With GGA-PBEsol, we obtain for monoclinic ordered GaP₀.₅As₀.₅ (space group Cm, no. 8) a ΔH_f of -0.35 eV atom⁻¹.